{"compound": "glassy InGaZnO4", "system": "In atom (bonded to 6 O at 2.13 to 2.21 Å), quenched structure 6, no defects", "method": "r2SCAN with semicore states", "remark": "such values missed their lab check, which had only other elements; a learned potential made the glass", "quadrupole coupling C_Q of ¹¹⁵In [MHz]": 92}